r2SCAN-D4//PBE0-D3(BJ) run on gas-phase reaction SiH3N(CH3)2 → SiHN(CH3)2 + H2 (remark: the same calculation in ωB97M-V missed its lab check on main-group barriers) finished: activation enthalpy at 298 K (one step) = 237.1 kJ/mol
r2SCAN-D4//ωB97X-D3(BJ) run on gas-phase dissociative electron attachment e⁻ + dmp → (CH3)2NCH2CH2⁻ + CH2, parent molecule: 3-dimethylaminopropyl radical (remark: not checked against measurements) finished: minimum energy thermochemically required for the reaction at 0 K = 3.87 eV
r2SCAN+rVV10 run on HfO2 (polar orthorhombic Pca2₁) doped with Be on 3.12% of the cation sublattice and charge-balanced by vacancies on 1.56% of O sites, film orientation (001), biaxial strain -2%, alloy model: one Hf31BeO63 SQS, domain state: single, tensor axes: 1 = long axis, 3 = P direction from the fluorite reference (remark: not checked against measurements) finished: C11 = 445 GPa, C22 = 403 GPa, C33 = 414 GPa, C23 = 144 GPa, C13 = 141 GPa, C12 = 197 GPa
PBE0-D3(BJ) run on gaseous Hf(OMe)4(AsH3) finished: Hf-O bond length (central atom to ligand) = 1.918 Å, Hf-As bond length (central atom to ligand) = 3.603 Å, intrinsic atomic orbital charge on the central Hf = 1.55 e, q(Hf) of the central atom from Bader analysis = 2.69 e
scalar-relativistic r2SCAN run on isolated system of one neutral magnesium atom and one neutral mercury atom, spin-polarized (unrestricted), lowest state found finished: ⟨S²⟩ at 2 Å = 0.00, ⟨S²⟩ at 2.2 Å = 0.00, ⟨S²⟩ at 2.4 Å = 0.00, ⟨S²⟩ at 2.6 Å = 0.00, ⟨S²⟩ at 2.8 Å = 0.00, ⟨S²⟩ at 3 Å = 0.00
transition-state theory on ωB97M-V//r2SCAN+rVV10 run on amorphous Si3N4 with 4.3 NH2 and 4.3 NH per 100 Å² of surface, tetrakis(dimethylamido)hafnium adsorbed on a full inhibitor layer of 2,2,6,6-tetramethyl-3,5-heptanedione (enol) (bound by Hthd + NH2* → C11H19O2* + NH3; 1.7 per nm²), less one molecule per cell,, 1.16 nm² of surface per supercell (remark: not checked against measurements; one patch of a glass that a learned potential made; the reference layer relaxed to a lower form; the slab has a lower form; with estimated vibrations) finished: Arrhenius activation energy of molecular desorption at 250 °C = 1.06 eV, log10 of the molecular desorption rate constant in s⁻¹ at 150 °C = 6.4, log10 of the molecular desorption rate constant in s⁻¹ at 250 °C = 8.9, log10 of the molecular desorption rate constant in s⁻¹ at 350 °C = 10.5
transition-state theory on HSE06-D3(BJ)//r2SCAN+rVV10 run on amorphous SiO2 with 4.1 OH/nm², tetrakis(dimethylamido)hafnium adsorbed on a full inhibitor layer of bis(dimethylamino)dimethylsilane (bound by SiMe2(NMe2)2 + H* → SiC4H12N* + C2H7N; 2.1 per nm²), less one molecule per cell,, 1.45 nm² supercell, gas pressure 10 Pa (remark: not checked against measurements; one patch of a glass that a learned potential made; the reference layer relaxed to a lower form; the slab has a lower form; with estimated vibrations) finished: common logarithm of the fraction of sites occupied by the intact molecule at equilibrium at 250 °C, disregarding reactions = -7.3
ωB97M-V//ωB97X-D3(BJ) run on gas-phase dissociation CoMe2⁺ → CoMe⁺ + CH3 (remark: not checked against measurements) finished: 0 K dissociation energy = 1.95 eV
HISS run on O vacancy near the interface of SiO2 on polar GaN surfaces, 0.7 Å into the amorphous SiO2 from interface 1, the Ga face, (0001), of GaN against SiO2, at a site bonded to 2 Ga + 1 Si, Fermi level at the VBM of GaN, against O2 molecules (remark: one site in one model; includes a wider rearrangement of the stack; not checked against measurements) finished: formation energy of the defect with charge q = -2 = 13.18 eV
DFT (r2SCAN) run on a-InGaZnO4 (cooling rate 3 K/ps), O atom (bonded to 2 In and 2 Zn; 2.86 Å from the defect) at an O vacancy (charge 0; the missing O was bonded to 3 In and 1 Zn; nearest metals Zn at 1.7 Å, In at 1.8 Å, In at 2.6 Å, In at 3.1 Å and In at 3.3 Å) (remark: not checked against measurements; a learned potential made the glass; with the core hole its sign may differ) finished: initial-state oxygen 1s core-electron binding energy minus its mean value in the film without defects = -0.47 eV, initial-state O 1s core-level binding energy shift relative to the same atom in the defect-free structure = 0.11 eV
r2SCAN+rVV10 with HSE06 band edges run on arsenic triselenide [C2/m, #12], Ru incorporated on the As sublattice, Wyckoff position 4i, 6-fold coordinated by Se at 2.68 Å on average, chemical potentials chosen to minimize the formation energy, μ_Ru = -1.42 eV and μ_As = -0.14 eV referenced to the elements (remark: not checked against measurements) finished: formation energy at the VBM for charge state +1 = 0.64 eV, formation energy at the VBM for charge state 0 = 0.90 eV, formation energy at the VBM for charge state -1 = 1.55 eV, formation energy at the VBM for charge state -2 = 2.88 eV, formation energy at the VBM for charge state -3 = 3.55 eV, formation energy for EF in the middle of the band gap = 0.90 eV
rev-vdW-DF2//r2SCAN+rVV10 run on clean (100) surface of TiN, reaction RuCp2 → C10H9Ru* + H* (by C-H scission, on the surface's metal atoms; RuCp2 = bis(cyclopentadienyl)ruthenium) at a full inhibitor layer of acetic acid (bound by AcOH → C2H3O2* + ½ H2; 5.6 per nm²), 1.78 nm² of surface per supercell (remark: not checked against measurements; from a constrained structure, not a true saddle) finished: ETS relative to the separated reactants = 4.74 eV, barrier height measured from the adsorbed state = 5.15 eV, TS energy on the inhibited surface relative to that on the uninhibited surface, each at its best site = 3.91 eV